{"formula": "B2 ScPt", "sg": "Pm-3m", "case": "(110) surface, 9.2 Å film", "xc": "GGA-PBEsol", "near-Fermi-level density of states (DOS, window half-width ≈ 0.2 eV) [states/eV per atom]": 0.458}
{"formula": "Ag₄CuLa₅(1 0 1) surface", "sg": "P4/mmm", "case": "14.5 Å film", "xc": "HSE", "near-Fermi-level density of states (DOS, window half-width ≈ 0.2 eV) [states/eV per atom]": 0.710}
{"formula": "InNiSb(1 1 0) surface", "sg": "F4̄3m", "case": "4.4 Å film", "xc": "DFT-LDA", "near-Fermi-level density of states (DOS, window half-width ≈ 0.2 eV) [states/eV per atom]": 0.605}
{"formula": "PtAg5", "sg": "P-62m", "case": "(10-10) surface, 4.3 Å film", "xc": "BEEF-vdW", "near-Fermi-level density of states (DOS, window half-width ≈ 0.2 eV) [states/eV per atom]": 0.344}